First-principles data

Formula & Space group & Case & Method & Remark & Result \\
\hline
(010)-oriented YF$_3$ surface & - & reaction YI2* + F* → Y vacancy + YFI2(g) at a top Y atom (originally bonded to 8 F), simulation cell with a 1.66 nm² cross-section parallel to the surface & RPBE//r2SCAN+rVV10 & not checked against measurements & E$_{des}$(etch product) 2.73 eV \\
baddeleyite-type hafnium oxide & - & tin-on-hafnium substitution complexed with a tin-on-hafnium substitution, charge +1, spin 1/2, about C1 symmetry, nucleus: Sn with 7 O at 2.03 to 2.36 Å, part of the defect, 2.17 Å from the atom with the most spin & DD-PBE0 on HSE06 geometries & - & Voronoi spin population of the atom -0.006 electrons \\
zircon-type hafnium silicate & - & phosphorus-on-silicon substitution complexed with the oxygen vacancy, charge -1, atom: O with 1 P at 1.65 Å and 2 Hf at 2.12 to 2.30 Å, 1.6 Å from the defect & HSE06 ΔSCF on r2SCAN geometries & such values missed their lab check & O 1s core-level shift relative to the perfect crystal -0.51 eV \\
rutile-type TiO$_2$–SnO$_2$ superlattice with (101) interfaces & - & 1 and 3 cation planes in turn, stress-free, space group Pc, the ideal rutile cell's axes, single domain at 0 K and fixed strain & DFT-LDA & the same calculation in r2SCAN+rVV10 missed its lab check; undoped rutile TiO2 comes out much too soft & lowest principal static dielectric constant 14.7; middle eigenvalue of the static dielectric tensor 28.0; ε$_{static}$ (largest eigenvalue) 34.3 \\
a-In–Ga–Zn–O with cation ratio In:Ga:Zn = 1:3:6 & - & O atom (bonded to 1 Ga and 2 Zn; 2.96 Å from the defect) at an O vacancy (charge +2; the missing O was bonded to 1 In, 1 Ga and 2 Zn; nearest metals Ga at 2.2 Å, Zn at 2.2 Å, Zn at 2.3 Å, In at 2.5 Å and Zn at 2.9 Å) & DFT (r2SCAN) & not checked against measurements; a learned potential made the glass; without the cell's charged background, about 0.2 eV higher per unit of positive charge; with the core hole its sign may differ & initial-state O 1s core-level binding energy shift relative to the O average in the defect-free film -0.53 eV; initial-state O 1s core-level shift (CLS) from the same atom's binding energy in the pristine structure 0.29 eV \\
a-In–Ga–Zn–O with cation ratio In:Ga:Zn = 1:4:1 & - & O atom (bonded to 1 In, 1 Ga and 1 Zn; 2.55 Å from the defect) at interstitial H (charge +1; as a hydroxyl; nearest metals Ga at 2.3 Å, Zn at 2.4 Å, Zn at 2.4 Å, Ga at 2.7 Å and Ga at 3.0 Å) & HSE06 on r2SCAN geometries & such values missed their lab check; a learned potential made the glass & oxygen-17 quadrupolar coupling C_Q 5.72 MHz \\
otherwise clean Si(001)-(2×1) surface & - & reaction SnCl3* → SnCl2* + Cl* (decomposition of an adsorbed fragment; the group's Cl moves to a surface Si atom that is three or more bonds from its site, and its Sn atom bonds to a surface Si atom that is three or more bonds from its site) at the two atoms of one dimer (Si-SnCl3 and Si-Cl), cell cross-section 2.36 nm² parallel to the surface & rev-vdW-DF2//r2SCAN+rVV10 & r2SCAN+rVV10 missed its lab check on barriers; a higher saddle may lie on the way; may be too high, as neighbouring dimers tilt alike at a saddle; the saddle covers only a later part of the step; the surface rearranged as it relaxed & activation energy from the start of the reaction path 0.16 eV; energetic span of the reaction path (largest rise from any state to a later one) 0.18 eV \\
orthorhombic iridium monosilicide & Pnma & iodine trapped by the silicon vacancy, I coordination: 6 Ir + 4 Si, vacancy E$_f$ included, I ref.: HI with H$_2$ evolved, Si ref.: pure element & DFT (r2SCAN) & not checked against measurements & heat of solution without zero-point correction 4.19 eV; ZPE-corrected solution energy 4.21 eV \\
cubic molybdenum & Im$\bar{3}$m & Al_Mo–P_Mo defect pair, 108-site supercell, pair separation 3.23 Å, lattice-site separation 3.15 Å, 4 common host neighbors & DFT (r2SCAN) & - & shortest phosphorus-molybdenum distance 2.72 Å; displacement of P from the ideal lattice site 0.02 Å \\
TiSi2 & Cmcm & C trapped at a vacancy of Si, the lowest of the inequivalent Si sites, C next to 2 Si and 2 Ti, including the vacancy's formation, C taken from CH4 with release of H2, removed Si referred to the pure element & PBEsol on rescaled r2SCAN geometries & not checked against measurements & heat of solution without zero-point correction 3.53 eV; dissolution energy with r2SCAN zero-point correction 2.95 eV \\
an O vacancy holding one H in amorphous In-Sn-Zn oxide (In:Sn:Zn = 4:1:1) & - & - & DD-PBE0 & a learned potential made the glass; not checked against measurements & reaction energy per H for filling the vacancy with H from H$_2$(g), standard deviation over sites (q = 0 empty, q = +1 filled, E$_F$ at CBM) 0.29 eV; reaction energy per H for filling the vacancy with H from H$_2$(g), standard deviation over sites (q = +2 empty, q = +1 filled, E$_F$ at CBM) 0.47 eV \\
wurtzite-phase Al$_{0.86}$Sc$_{0.14}$N(0001) layer between two rhodium (111) contacts held at the same potential & - & 8 cation layers, ordered alloy with the minority cation in zigzag chains, fcc Rh electrodes strained to the film's in-plane lattice, abrupt interfaces, single domain, at the interface P points away from & r2SCAN+rVV10 & not checked against measurements & out-of-plane separation Δz between the film's outermost cations and the electrode's terminating plane 2.52 Å; intralayer buckling of the electrode's 1st layer 0.21 Å; Bader charge per unit area of the electrode half nearer the interface 1.82 e/nm²; ⟨q$_{Bader}$⟩ of the film's outermost N atoms -1.95 e; maximum vertical offset Δz of the film's N from its outermost cations (positive toward the electrode) 0.72 Å \\
Bi at an Ta site in a-Ta$_4$N$_5$ & - & site average & DFT (r2SCAN) & not checked against measurements; a learned potential made the glass & ΔE$_{sub}$, reference: bulk Bi, bulk Ta 4.36 eV \\
amorphous In-Ga mixed oxide with a molar In-to-Ga ratio of 2:1 & - & O atom (bonded to 2 In and 2 Ga; 3.79 Å from the defect) at interstitial H (charge -1; as a hydroxyl; nearest metals Ga at 2.4 Å, In at 2.6 Å, Ga at 2.8 Å, In at 3.0 Å and In at 3.1 Å) & HSE06 on r2SCAN geometries & such values missed their lab check; a learned potential made the glass; metals trap two of the electrons, and in HSE06 such forms are almost never as stable as charge +1 & oxygen-17 quadrupolar coupling C_Q 3.96 MHz \\
product complex of the gas-phase protolysis Ir(acac)(CO)2 + PH3 → Ir(PH2)(CO)2 + Hacac & - & singlet; Hacac: acetylacetone (enol), acac: acetylacetonate & ωB97X-D3(BJ) & - & r(Ir–O) of the scissile bond 2.13 Å; Ir–O Mayer BO (bond cleaved in the reaction) 0.26; r(H–P) of the scissile bond 4.02 Å; H–P Mayer BO (bond cleaved in the reaction) 0.00; distance between the Ir and P atoms that become bonded in the reaction 2.39 Å; MBO(Ir–P) for the bond formed during the reaction 0.89 \\
cubic yttrium oxide & Ia$\bar{3}$ & nitrogen-on-oxygen substitution complexed with a nitrogen-on-oxygen substitution, charge -1, spin 1/2, about C2 symmetry, nucleus: Y with 5 O at 2.25 to 2.35 Å and 1 N at 2.35 Å, 2.35 Å from the atom with the most spin, mean of 2 alike & hybrid DFT (HSE06) & this charge is never the stable one; the isotropic part lacks core polarization & ⁸⁹Y isotropic hyperfine coupling constant -28.0 MHz; anisotropic ⁸⁹Y hyperfine parameter b (A∥ = a + 2b) -5.08 MHz \\